{"compound": "Mo2N", "space_group": "I41/amd", "system": "free-standing 0.48 nm diameter [110] nanowire, 9 atoms per repeat, as Mo6N3", "method": "PBEsol on rescaled r2SCAN geometries", "remark": "this method missed its lab check on elements' work functions; partly reconstructed from the ideal cut", "work function [eV]": 3.88}
{"compound": "O interstitial close to the Si(001)/Al2O3 interface", "system": "0.5 Å into the amorphous Al2O3 from interface 2, the lower (001) face of Si against Al2O3, bonded to 2 Si at charge 0, bonded to 3 Al at charge -2", "method": "TASK", "remark": "one site in one model; shallow levels aren't counted; includes a wider rearrangement of the stack; the defect moves or rebonds away from this site; its depth differs with its charge", "stable charge with the Fermi level at the VBM of Si [e]": 0.00, "stable charge with the Fermi level at the CBM of Si [e]": -2}
{"compound": "HfF4(100) slab", "system": "ligand transfer F* + Ga(CH3)3 → CH3* + GaF(CH3)2, which hands CH3 to a top Hf atom (originally bonded to 6 F), cell area 1.52 nm²", "method": "ωB97M-V//r2SCAN+rVV10", "remark": "not checked against measurements", "energy of the most strongly bound state found (relative to the separated reactants) [eV]": -1.32, "reaction energy (from the most strongly bound state found to the separated products) [eV]": 2.24}
{"compound": "GaN", "system": "As–B defect pair (As_{N}–B_{Ga}), charge +1, spin 1/2, about Cs symmetry, nucleus: B with 3 N at 1.57 Å and 1 As at 2.22 Å, part of the defect, 2.22 Å from the atom with the most spin", "method": "HSE06 hybrid DFT", "remark": "in a test radical the isotropic part was over 25% off the all-electron value", "isotropic ¹¹B hyperfine coupling a [MHz]": -18.1, "axial ¹¹B hyperfine coupling b (A∥ = a + 2b) [MHz]": 5.35}
{"compound": "zinc-blende InP", "space_group": "F-43m", "system": "Na on In's site, net spin 1 μB at charge -1 and 0 μB at charge -2", "method": "HISS", "remark": "such values missed their lab check", "effective phonon energy (charge -1, along the -1/-2 configuration coordinate) [meV]": 14, "relaxation energy (charge -2, from the geometry of charge -1) [eV]": 0.39, "Huang Rhys factor (charge -2, from the geometry of charge -1)": 25, "effective phonon energy (charge -2, along the -1/-2 configuration coordinate) [meV]": 14, "emission width at 0 K (electron capture at charge -1) [eV]": 0.18}
{"compound": "combined attack of HF and H3O⁺ on a GaCl2(H2O)-NHGa(OH)2(H2O) cluster representing GaN with Ga–N bond rupture in aqueous medium", "system": "route starting with metal binding of the new group, in 1 M pre-associated etchant with 3 extra explicit solvent waters", "method": "LC-ωPBE-D3(BJ)/SMD//B3LYP-D4", "remark": "this method missed its lab check; the metal has fewer neighbors than in many solids, so may react far more easily than its film; the metal may hold too few waters; ωB97M-V's barriers on metals are below measured ones; forms with a further bridge, which can be much lower, were left out", "Gibbs energy barrier at 25 °C (largest rise from the reactants or any minimum reached first) [kJ/mol]": 69.8, "log10 of the Eyring rate per bond in s⁻¹ (25 °C, 1 mol/L of preassociated etchant)": 0.6}
{"compound": "amorphous In-Ga-Zn oxide (In:Ga:Zn = 2:1:2)", "system": "Zn atom (bonded to 4 O at 1.91 to 2.09 Å), defect-free, quenched sample 7", "method": "r2SCAN meta-GGA", "remark": "such values missed their lab check; a learned potential made the glass; the sign means little, as η is near 1", "quadrupole coupling C_Q of ⁶⁷Zn [MHz]": -26.3, "field-gradient asymmetry η": 0.94}
{"compound": "tin-doped diamond (Fd-3m, 3.12% of C sites substituted, 5.5×10²¹ cm⁻³)", "system": "non-SOC calculation, ordered array of neutral impurities, host at its undoped r2SCAN lattice constants", "method": "TASK on r2SCAN geometries", "remark": "not checked against measurements; other states lie between the host-like edges", "calculated gap between the doped cell's filled and empty bands (at the sampled k-points) [eV]": 3.337}
{"compound": "clean platinum (111) surface", "system": "reaction F* + SiF3* → SiF4 (ligand's removal by a reducing agent's fragment; following SiF4 → SiF3* + F*; the grafted Si is bonded to one Pt of the surface), surface supercell of 1.07 nm²", "method": "rev-vdW-DF2//r2SCAN+rVV10", "remark": "not checked against measurements; includes a rearrangement after desorption; its electronic state is in doubt", "desorption energy of the gaseous product [eV]": -0.87}
{"compound": "t-Hf0.25Zr0.75O2:Y (P42/nmc) with 6.25% Y on the cation sublattice and 1.56% charge-compensating V_O on the O sublattice", "system": "stress-free, Zr23Hf7Y2O63 SQS supercell, one configuration", "method": "r2SCAN+rVV10", "remark": "this method missed its lab check", "energy relative to the polar Pca21 phase [meV per formula unit]": 9.1}
{"compound": "hydroxylated α-cristobalite SiO2(101) (single silanols, 4.9 OH/nm²)", "system": "band of the rock of CH3 bonded to Si (the 3rd highest in wavenumber of 3 such; one mode per cell) at the reacting site before the step O-SiMe3* + InMe3 → O-InMe2* + SiMe4 (earlier: SiMe3(NMe2) binds at O-H and loses NMe2 as HNMe2), simulation cell of 1.6 nm²", "method": "r2SCAN+rVV10", "remark": "not checked against measurements; less sure, as it couples to atoms that were held", "infrared intensity (per cell, field normal to the surface) [km/mol]": 0.1}
{"compound": "CaAu2", "space_group": "Imma", "method": "TASK", "remark": "not checked against measurements", "ballistic conductance per area (across the (111) plane) [×10¹⁵ S/m²]": 0.486, "ballistic conductance per area (mean over all planes) [×10¹⁵ S/m²]": 0.462}
{"compound": "gaseous ZrBr2", "system": "name: zirconium dibromide", "method": "G0W0@ωB97X-D3(BJ)//ωB97X-D3(BJ)", "remark": "not checked against measurements", "binding energy of occupied level 7 (counted from the highest, with levels of like energy grouped) [eV]": 23.4, "binding energy of occupied level 8 (counted from the highest, with levels of like energy grouped) [eV]": 23.7, "binding energy of occupied level 9 (counted from the highest, with levels of like energy grouped) [eV]": 37.0, "binding energy of occupied level 10 (counted from the highest, with levels of like energy grouped) [eV]": 38.2}
{"compound": "gaseous GaOCl", "system": "name: chlorooxogallium", "method": "binary-encounter-Bethe (BEB) theory on Hartree-Fock orbitals with an ωB97M-V threshold", "remark": "this method missed its lab check", "peak total electron-impact ionization cross section [Å²]": 7.42}
{"compound": "HfZrO4", "space_group": "Pc", "system": "Co on Hf's site, polar orthorhombic phase, Hf and Zr in alternate (001) planes, charge -3, spin 1, about C1 symmetry, nucleus: Zr with 7 O at 1.97 to 2.29 Å, 3.15 Å from the atom with the most spin", "method": "HSE06 hybrid DFT", "remark": "not checked against measurements", "quadrupole coupling eQVzz/h of ⁹¹Zr [MHz]": -40.4, "field-gradient asymmetry η": 0.82}
{"compound": "adsorbate-free β-Si3N4(0001)", "system": "N atom (in C10H29N5Ta; bonded to 2 C and Ta, and to Si of the surface; N-C 1.48 to 1.49 Å, N-Ta 2.58 Å, N-surface Si 1.80 Å) of reacted Ta(NMe2)5 (split into C8H23N4Ta (on N and Si), H (on N) and C2H6N (on Si)), adsorbate coverage of 0.67 per nm²", "method": "r2SCAN ΔSCF on r2SCAN+rVV10 geometries", "remark": "not checked against measurements; the surface is metastable, as it has a lower form; other products may be lower", "core-level N 1s binding-energy shift (relative to N bonded to 2 C and Ta in gaseous Ta(NMe2)5, a mean over 5 such atoms) [eV]": 1.99, "initial-state part of the N 1s shift (relative to N bonded to 2 C and Ta in gaseous Ta(NMe2)5, a mean over 5 such atoms) [eV]": 2.86, "final-state (screening) part of the N 1s shift (relative to N bonded to 2 C and Ta in gaseous Ta(NMe2)5, a mean over 5 such atoms) [eV]": -0.87}
{"compound": "aqueous cleavage of the Si-O bond of Si(OH)-O at a bridgehead of the cage Si(OSiH2O)3SiH (a cluster model of SiO2) by water (helped by H3PO4)", "system": "microsolvated by 3 extra waters, 1 mol/L etchant, associative route", "method": "ωB97M-V/C-PCM//B3LYP-D4", "remark": "this method missed its lab check", "Gibbs energy barrier at 25 °C (largest rise from the reactants or any minimum reached first) [kJ/mol]": 103.5, "log10 of the Eyring rate per bond in s⁻¹ (25 °C, 1 mol/L of etchant)": -5.3}
{"compound": "aqueous cleavage of the Si-Si bond of SiF-Si across the dimer of a nine-atom cage cut from Si(100) and capped with H (a cluster model of silicon) by water", "system": "in neat water with 3 additional explicit waters, associative route", "method": "ωB97M-V/C-PCM//B3LYP-D4", "remark": "this method missed its lab check", "Gibbs energy of the product complex relative to the separated reactants (25 °C) [kJ/mol]": -77.3}
{"compound": "the reaction HI* → H* + I* on Rh(111) precovered with 1.9 (MeCp) per nm²", "system": "1.57 nm² cell", "method": "RPBE//rev-vdW-DF2", "remark": "not checked against measurements; a bond is so stretched that an adsorbate may be little more than its pieces; includes a transfer of charge that depends on the cell, and is probably overstated", "reaction energy (each species adsorbed separately) [eV]": -1.84}
{"compound": "Ga-Zn-O in the amorphous phase (Ga:Zn at. ratio 5:1)", "system": "O atom (bonded to 3 Ga; 3.57 Å from the defect) at interstitial H (charge -1; as a hydroxyl; nearest metals Ga at 2.3 Å, Zn at 2.4 Å, Ga at 2.6 Å, Ga at 3.1 Å and Zn at 3.2 Å)", "method": "LAK on r2SCAN geometries", "remark": "such values missed their lab check; a learned potential made the glass; metals trap two of the electrons", "quadrupole coupling C_Q of ¹⁷O [MHz]": 5.29}
{"compound": "amorphous Ga-Zn oxide (Ga:Zn = 1:2)", "system": "O atom (of a hydroxyl; neighbours Ga at 1.89 Å (which has 4 O), Zn at 2.03 Å (4 O); H at 0.999 Å; 1.0 Å from the defect) at interstitial H (charge +1; as a hydroxyl; nearest metals Ga at 2.4 Å, Zn at 2.4 Å, Zn at 2.5 Å, Zn at 2.9 Å and Zn at 3.0 Å), 1 eV broadening, energy scale calibrated to ZnO's measured peak", "method": "LAK with a full core hole on r2SCAN geometries", "remark": "such values missed their lab check; a learned potential made the glass; includes a lasting rearrangement of the glass", "onset of the O K-edge absorption (where the cross-section reaches 0.25 Mb) [eV]": 533.52, "centroid of the O K-edge absorption (over 528 to 548 eV) [eV]": 539.59, "peak energy of the O K-edge absorption (1st of 2 peaks) [eV]": 539.4, "peak energy of the O K-edge absorption (2nd of 2 peaks) [eV]": 542.1}
{"compound": "theta-Al2O3", "system": "Hf-on-Al substitution, charge 0, spin 1/2, on the Al site with 6 O at a mean 1.93 Å, about Cs symmetry, nucleus: O with 2 Al at 1.76 to 1.81 Å and 1 Hf at 2.04 Å, 2.04 Å from the atom with the most spin, mean of 2 alike", "method": "PBEsol on HSE06 geometries", "isotropic ¹⁷O hyperfine coupling a [MHz]": -31.5, "axial ¹⁷O hyperfine coupling b (A∥ = a + 2b) [MHz]": -7.33, "quadrupole coupling eQVzz/h of ¹⁷O [MHz]": -1.32, "net spin on the atom (in its Voronoi cell) [electrons]": 0.073}
{"compound": "monoclinic HfO2", "space_group": "P21/c", "system": "W on Hf's site next to a vacancy of O, charge -1, spin 3/2, on the O site with 3 Hf at a mean 2.08 Å, about C1 symmetry, nucleus: O with 2 Hf at 2.03 to 2.13 Å and 1 W at 2.07 Å, 2.07 Å from the atom with the most spin", "method": "PBEsol on HSE06 geometries", "isotropic ¹⁷O hyperfine coupling a [MHz]": 1.80, "axial ¹⁷O hyperfine coupling b (A∥ = a + 2b) [MHz]": 2.16, "quadrupole coupling eQVzz/h of ¹⁷O [MHz]": -2.17, "net spin on the atom (in its Voronoi cell) [electrons]": 0.132}
{"compound": "ordered Ga0.75Al0.25P", "space_group": "P-43m", "system": "Ag-on-Ga substitution, chemically ordered alloy", "method": "r2SCAN meta-GGA", "Bader charge of the Ag atom (defect charge +1) [e]": 0.21, "Bader charge of the Ag atom (defect charge -2) [e]": 0.10}